Simulation summary

the gas-phase reaction SiH3(CF3) → SiH3 + CF3 / a collision-limit estimate on CCSD(T)//PBE0-D3(BJ) (remark: not checked against measurements) / common logarithm of an upper bound on the high-pressure-limit rate constant in s⁻¹ at 200 °C: -20.4 / common logarithm of an upper bound on the high-pressure-limit rate constant in s⁻¹ at 300 °C: -13.6 / common logarithm of an upper bound on the high-pressure-limit rate constant in s⁻¹ at 400 °C: -8.9
gas-phase reaction Zn(hfac)2 → Zn(hfac) + hfac, hfac: hexafluoroacetylacetonato / a collision-limit estimate on r²SCAN-D4//PBE0-D3(BJ) (remark: not checked against measurements) / common logarithm of an upper bound on the high-pressure-limit rate constant in s⁻¹ at 200 °C: -25.7 / common logarithm of an upper bound on the high-pressure-limit rate constant in s⁻¹ at 300 °C: -17.4 / common logarithm of an upper bound on the high-pressure-limit rate constant in s⁻¹ at 400 °C: -11.5
gas-phase reaction NbCl4(NMe2) → NbCl4 + NMe2 / a collision-limit estimate on r²SCAN-D4//PBE0-D3(BJ) (remark: not checked against measurements) / common logarithm of an upper bound on the high-pressure-limit rate constant in s⁻¹ at 200 °C: -6.9 / common logarithm of an upper bound on the high-pressure-limit rate constant in s⁻¹ at 300 °C: -2.4 / common logarithm of an upper bound on the high-pressure-limit rate constant in s⁻¹ at 400 °C: 0.8
gas-phase reaction [ZnH(OtBu)]2 → 2 ZnH(OtBu) / a collision-limit estimate on CCSD(T)//PBE0-D3(BJ) (remark: not checked against measurements) / common logarithm of an upper bound on the high-pressure-limit rate constant in s⁻¹ at 200 °C: -1.4 / common logarithm of an upper bound on the high-pressure-limit rate constant in s⁻¹ at 300 °C: 2.2 / common logarithm of an upper bound on the high-pressure-limit rate constant in s⁻¹ at 400 °C: 4.7
gas-phase reaction WCl(OiPr)5 → WCl(OiPr)4 + OiPr / a collision-limit estimate on ωB97M-V//PBE0-D3(BJ) (remark: not checked against measurements) / common logarithm of an upper bound on the high-pressure-limit rate constant in s⁻¹ at 200 °C: -12.7 / common logarithm of an upper bound on the high-pressure-limit rate constant in s⁻¹ at 300 °C: -6.8 / common logarithm of an upper bound on the high-pressure-limit rate constant in s⁻¹ at 400 °C: -2.6
the gas-phase reaction MoCl(OiPr)4 → MoCl(OiPr)3 + OiPr / a collision-limit estimate on ωB97M(2)//PBE0-D3(BJ) (remark: not checked against measurements) / common logarithm of an upper bound on the high-pressure-limit rate constant in s⁻¹ at 200 °C: -12.7 / common logarithm of an upper bound on the high-pressure-limit rate constant in s⁻¹ at 300 °C: -7.0 / common logarithm of an upper bound on the high-pressure-limit rate constant in s⁻¹ at 400 °C: -2.9
gas-phase reaction Mg(tBu)Cl → MgCl + tBu / a collision-limit estimate on ωB97M(2)//PBE0-D3(BJ) (remark: not checked against measurements) / common logarithm of an upper bound on the high-pressure-limit rate constant in s⁻¹ at 200 °C: -2.9 / common logarithm of an upper bound on the high-pressure-limit rate constant in s⁻¹ at 300 °C: 0.9 / common logarithm of an upper bound on the high-pressure-limit rate constant in s⁻¹ at 400 °C: 3.6
gas-phase reaction ScCl2(NCO) → ScCl2 + NCO / a collision-limit estimate on ωB97M-V//PBE0-D3(BJ) (remark: not checked against measurements) / common logarithm of an upper bound on the high-pressure-limit rate constant in s⁻¹ at 200 °C: -36.0 / common logarithm of an upper bound on the high-pressure-limit rate constant in s⁻¹ at 300 °C: -26.6 / common logarithm of an upper bound on the high-pressure-limit rate constant in s⁻¹ at 400 °C: -19.9
gas-phase reaction [LiMe]2 → 2 LiMe / a collision-limit estimate on CCSD(T)//PBE0-D3(BJ) (remark: not checked against measurements) / common logarithm of an upper bound on the high-pressure-limit rate constant in s⁻¹ at 200 °C: -3.9 / common logarithm of an upper bound on the high-pressure-limit rate constant in s⁻¹ at 300 °C: -0.3 / common logarithm of an upper bound on the high-pressure-limit rate constant in s⁻¹ at 400 °C: 2.2
gas-phase reaction SnMe3Et → SnMe3 + Et / a collision-limit estimate on PBE0-D3(BJ) (remark: not checked against measurements) / common logarithm of an upper bound on the high-pressure-limit rate constant in s⁻¹ at 200 °C: -9.6 / common logarithm of an upper bound on the high-pressure-limit rate constant in s⁻¹ at 300 °C: -4.5 / common logarithm of an upper bound on the high-pressure-limit rate constant in s⁻¹ at 400 °C: -1.0
gas-phase reaction Mo(NtBu)2Me2 → Mo(NtBu)2Me + Me / a collision-limit estimate on r²SCAN-D4//PBE0-D3(BJ) (remark: not checked against measurements) / common logarithm of an upper bound on the high-pressure-limit rate constant in s⁻¹ at 200 °C: -12.0 / common logarithm of an upper bound on the high-pressure-limit rate constant in s⁻¹ at 300 °C: -6.6 / common logarithm of an upper bound on the high-pressure-limit rate constant in s⁻¹ at 400 °C: -2.9
gas-phase reaction MoCl3(OiPr)2 → MoCl3(OiPr) + OiPr / a collision-limit estimate on ωB97M-V//PBE0-D3(BJ) (remark: not checked against measurements; unsure, as CCSD(T) disagrees) / common logarithm of an upper bound on the high-pressure-limit rate constant in s⁻¹ at 200 °C: -7.6 / common logarithm of an upper bound on the high-pressure-limit rate constant in s⁻¹ at 300 °C: -2.7 / common logarithm of an upper bound on the high-pressure-limit rate constant in s⁻¹ at 400 °C: 0.7
gas-phase reaction BMe2(OtBu) → BMe(OtBu) + Me / a collision-limit estimate on CCSD(T)//PBE0-D3(BJ) (remark: not checked against measurements) / common logarithm of an upper bound on the high-pressure-limit rate constant in s⁻¹ at 200 °C: -26.8 / common logarithm of an upper bound on the high-pressure-limit rate constant in s⁻¹ at 300 °C: -18.9 / common logarithm of an upper bound on the high-pressure-limit rate constant in s⁻¹ at 400 °C: -13.3
gas-phase reaction ZrMe(NMe2)3 → Zr(NMe2)3 + Me / a collision-limit estimate on ωB97M(2)//PBE0-D3(BJ) (remark: not checked against measurements) / common logarithm of an upper bound on the high-pressure-limit rate constant in s⁻¹ at 200 °C: -16.3 / common logarithm of an upper bound on the high-pressure-limit rate constant in s⁻¹ at 300 °C: -10.3 / common logarithm of an upper bound on the high-pressure-limit rate constant in s⁻¹ at 400 °C: -6.1
the gas-phase reaction NbCl4(NiPr2) → NbCl4 + NiPr2 / a collision-limit estimate on ωB97M(2)//PBE0-D3(BJ) (remark: not checked against measurements) / common logarithm of an upper bound on the high-pressure-limit rate constant in s⁻¹ at 200 °C: -8.4 / common logarithm of an upper bound on the high-pressure-limit rate constant in s⁻¹ at 300 °C: -3.4 / common logarithm of an upper bound on the high-pressure-limit rate constant in s⁻¹ at 400 °C: 0.1
the gas-phase reaction AlCl3(SMe2) → AlCl3 + Me2S / a collision-limit estimate on ωB97M(2)//PBE0-D3(BJ) (remark: not checked against measurements) / common logarithm of an upper bound on the high-pressure-limit rate constant in s⁻¹ at 200 °C: 4.6 / common logarithm of an upper bound on the high-pressure-limit rate constant in s⁻¹ at 300 °C: 7.0 / common logarithm of an upper bound on the high-pressure-limit rate constant in s⁻¹ at 400 °C: 8.6
gas-phase reaction PPh3 → PPh2 + Ph / a collision-limit estimate on r²SCAN-D4//PBE0-D3(BJ) (remark: not checked against measurements) / common logarithm of an upper bound on the high-pressure-limit rate constant in s⁻¹ at 200 °C: -13.1 / common logarithm of an upper bound on the high-pressure-limit rate constant in s⁻¹ at 300 °C: -7.2 / common logarithm of an upper bound on the high-pressure-limit rate constant in s⁻¹ at 400 °C: -3.1
gas-phase reaction ZnCl2 → ZnCl + Cl / a collision-limit estimate on ωB97M-V//PBE0-D3(BJ) (remark: not checked against measurements) / common logarithm of an upper bound on the high-pressure-limit rate constant in s⁻¹ at 200 °C: -30.5 / common logarithm of an upper bound on the high-pressure-limit rate constant in s⁻¹ at 300 °C: -22.2 / common logarithm of an upper bound on the high-pressure-limit rate constant in s⁻¹ at 400 °C: -16.4
gas-phase reaction PdCp2 → PdCp + Cp / a collision-limit estimate on CCSD(T)//PBE0-D3(BJ) (remark: not checked against measurements; a ground state's spin is unsure; a structure keeps a stray imaginary mode) / common logarithm of an upper bound on the high-pressure-limit rate constant in s⁻¹ at 200 °C: -9.3 / common logarithm of an upper bound on the high-pressure-limit rate constant in s⁻¹ at 300 °C: -4.2 / common logarithm of an upper bound on the high-pressure-limit rate constant in s⁻¹ at 400 °C: -0.6
gas-phase reaction [AlH2I]2 → 2 AlH2I / a collision-limit estimate on r²SCAN-D4//PBE0-D3(BJ) (remark: not checked against measurements) / common logarithm of an upper bound on the high-pressure-limit rate constant in s⁻¹ at 200 °C: 3.5 / common logarithm of an upper bound on the high-pressure-limit rate constant in s⁻¹ at 300 °C: 6.2 / common logarithm of an upper bound on the high-pressure-limit rate constant in s⁻¹ at 400 °C: 8.0
the gas-phase reaction BiF3 → BiF2 + F / a collision-limit estimate on ωB97M(2)//PBE0-D3(BJ) (remark: not checked against measurements) / common logarithm of an upper bound on the high-pressure-limit rate constant in s⁻¹ at 200 °C: -30.2 / common logarithm of an upper bound on the high-pressure-limit rate constant in s⁻¹ at 300 °C: -22.0 / common logarithm of an upper bound on the high-pressure-limit rate constant in s⁻¹ at 400 °C: -16.2
gas-phase reaction Ti(NMe2)3(OSiH3) → Ti(NMe2)2(OSiH3) + NMe2 / a collision-limit estimate on ωB97M-V//PBE0-D3(BJ) (remark: not checked against measurements; unsure, as CCSD(T) disagrees) / common logarithm of an upper bound on the high-pressure-limit rate constant in s⁻¹ at 200 °C: -13.9 / common logarithm of an upper bound on the high-pressure-limit rate constant in s⁻¹ at 300 °C: -7.9 / common logarithm of an upper bound on the high-pressure-limit rate constant in s⁻¹ at 400 °C: -3.7
gas-phase reaction Cu(acac)(NCMe) → Cu(acac) + MeCN, NCMe: acetonitrile, acac: acetylacetonato / a collision-limit estimate on ωB97M-V//PBE0-D3(BJ) (remark: not checked against measurements) / common logarithm of an upper bound on the high-pressure-limit rate constant in s⁻¹ at 200 °C: 4.9 / common logarithm of an upper bound on the high-pressure-limit rate constant in s⁻¹ at 300 °C: 6.9 / common logarithm of an upper bound on the high-pressure-limit rate constant in s⁻¹ at 400 °C: 8.3
the gas-phase reaction TeHF → TeH + F / a collision-limit estimate on r²SCAN-D4//PBE0-D3(BJ) (remark: not checked against measurements; spin-orbit coupling is treated only roughly) / common logarithm of an upper bound on the high-pressure-limit rate constant in s⁻¹ at 200 °C: -20.8 / common logarithm of an upper bound on the high-pressure-limit rate constant in s⁻¹ at 300 °C: -14.4 / common logarithm of an upper bound on the high-pressure-limit rate constant in s⁻¹ at 400 °C: -10.0
gas-phase reaction Cu(allyl) → Cu + allyl / a collision-limit estimate on ωB97M-V//PBE0-D3(BJ) (remark: not checked against measurements) / common logarithm of an upper bound on the high-pressure-limit rate constant in s⁻¹ at 200 °C: -3.8 / common logarithm of an upper bound on the high-pressure-limit rate constant in s⁻¹ at 300 °C: -0.4 / common logarithm of an upper bound on the high-pressure-limit rate constant in s⁻¹ at 400 °C: 1.9
gas-phase reaction ZnH(iPr) → ZnH + iPr / a collision-limit estimate on ωB97M-V//PBE0-D3(BJ) (remark: not checked against measurements) / common logarithm of an upper bound on the high-pressure-limit rate constant in s⁻¹ at 200 °C: -10.3 / common logarithm of an upper bound on the high-pressure-limit rate constant in s⁻¹ at 300 °C: -5.4 / common logarithm of an upper bound on the high-pressure-limit rate constant in s⁻¹ at 400 °C: -1.9
gas-phase reaction [ZnCl(OEt)]2 → 2 ZnCl(OEt) / a collision-limit estimate on ωB97M-V//PBE0-D3(BJ) (remark: not checked against measurements) / common logarithm of an upper bound on the high-pressure-limit rate constant in s⁻¹ at 200 °C: -1.3 / common logarithm of an upper bound on the high-pressure-limit rate constant in s⁻¹ at 300 °C: 2.4 / common logarithm of an upper bound on the high-pressure-limit rate constant in s⁻¹ at 400 °C: 5.0
gas-phase reaction TiCl3(OtBu) → TiCl3 + OtBu / a collision-limit estimate on CCSD(T)//PBE0-D3(BJ) (remark: not checked against measurements) / common logarithm of an upper bound on the high-pressure-limit rate constant in s⁻¹ at 200 °C: -28.4 / common logarithm of an upper bound on the high-pressure-limit rate constant in s⁻¹ at 300 °C: -20.2 / common logarithm of an upper bound on the high-pressure-limit rate constant in s⁻¹ at 400 °C: -14.3
the gas-phase reaction Te(OH)2 → Te(OH) + OH / a collision-limit estimate on r²SCAN-D4//PBE0-D3(BJ) (remark: not checked against measurements) / common logarithm of an upper bound on the high-pressure-limit rate constant in s⁻¹ at 200 °C: -12.9 / common logarithm of an upper bound on the high-pressure-limit rate constant in s⁻¹ at 300 °C: -7.6 / common logarithm of an upper bound on the high-pressure-limit rate constant in s⁻¹ at 400 °C: -3.8
gas-phase reaction SiCl2(C2H4) → SiCl2 + C2H4 / a collision-limit estimate on ωB97M(2)//PBE0-D3(BJ) (remark: not checked against measurements) / common logarithm of an upper bound on the high-pressure-limit rate constant in s⁻¹ at 200 °C: 8.1 / common logarithm of an upper bound on the high-pressure-limit rate constant in s⁻¹ at 300 °C: 9.9 / common logarithm of an upper bound on the high-pressure-limit rate constant in s⁻¹ at 400 °C: 11.1
gas-phase reaction RuI → Ru + I / a collision-limit estimate on ωB97M-V//PBE0-D3(BJ) (remark: not checked against measurements; spin-orbit coupling is treated only roughly) / common logarithm of an upper bound on the high-pressure-limit rate constant in s⁻¹ at 200 °C: -14.2 / common logarithm of an upper bound on the high-pressure-limit rate constant in s⁻¹ at 300 °C: -9.1 / common logarithm of an upper bound on the high-pressure-limit rate constant in s⁻¹ at 400 °C: -5.6
gas-phase reaction Ba(dmap)2 → Ba(dmap) + dmap, dmap: 1-dimethylamino-2-propoxo / a collision-limit estimate on ωB97M(2)//PBE0-D3(BJ) (remark: not checked against measurements) / common logarithm of an upper bound on the high-pressure-limit rate constant in s⁻¹ at 200 °C: -26.3 / common logarithm of an upper bound on the high-pressure-limit rate constant in s⁻¹ at 300 °C: -18.0 / common logarithm of an upper bound on the high-pressure-limit rate constant in s⁻¹ at 400 °C: -12.1